Calculated properties

At the r²SCAN ΔSCF on HSE06 geometries level, an N atom (bonded to 3 Si at 1.66 to 1.80 Å; 2.6 Å from the defect's centre; 4.0 Å into the amorphous Si3N4 from the interface) at interstitial O (charge -2; 3.2 Å into the amorphous Si3N4 from the interface) in a stack of Si$_3$N$_4$ capped with SiO$_2$ (remark: atoms' shifts narrowly missed their lab check; one small model of the interface; not converged with the cell's size) shows a ΔBE (N 1s, same atom, with defect minus without) of -1.20 eV. At the r²SCAN ΔSCF on r²SCAN+rVV10 geometries level, an N atom (in C8H19N2OW; bonded to C and W, and to Ga of the surface) of the adsorbed product of the step O-W(NtBu)2(NMe2)* + H2O → O-W(NtBu)2(OH)* + HNMe2 (earlier: W(NtBu)2(NMe2)2 binds at O-H and loses NMe2 as HNMe2) on amorphous InGaZnO$_4$ with a surface OH density of 6.9 nm⁻² (adsorbed at a surface density of 0.86 × 10¹⁴ per cm²) (remark: not checked against measurements; one small patch, and a learned potential made the glass; the surface is metastable, as it has a lower form; the product may have lower forms) shows a core-level N 1s binding-energy shift (relative to N bonded to C and W in gaseous W(NtBu)2(NMe2)2) of 0.04 eV, an initial-state part of the N 1s shift (relative to N bonded to C and W in gaseous W(NtBu)2(NMe2)2) of 0.84 eV and a final-state (screening) part of the N 1s shift (relative to N bonded to C and W in gaseous W(NtBu)2(NMe2)2) of -0.80 eV. At the HSE06 ΔSCF on r²SCAN+rVV10 geometries level, an N atom (in a molecule with no bond to the surface; bonded to 2 H and C; accepting an H bond from O, donating an H bond to O) of intact adsorbed BuNH2 on hydroxylated α-Al$_2$O$_3$(0001) termination with 15.3 μ-OH/nm² (adsorbed at a surface density of 0.73 × 10¹⁴ per cm²) (remark: not checked against measurements) shows a core-level N 1s binding-energy shift (relative to N bonded to 2 H and C in gaseous BuNH2) of -0.90 eV. At the HSE06 ΔSCF level, an N atom (bonded to 1 H at 1.01 Å and 2 Si at 1.69 to 1.73 Å; 3.2 Å from the defect's centre; 5.0 Å into the amorphous Si3N4 from the other interface) at an N vacancy (charge 0; spin moment 1 μB; 4.2 Å into the amorphous Si3N4 from the interface) in a stack of Si(111) with an overlayer of Si$_3$N$_4$ (remark: atoms' shifts narrowly missed their lab check; one small model of the interface; the mean of any spin-split line; atoms move off their sites) shows a N 1s XPS peak shift toward higher binding energy from the average position inside the amorphous Si$_3$N$_4$ before the defect is introduced of 0.04 eV.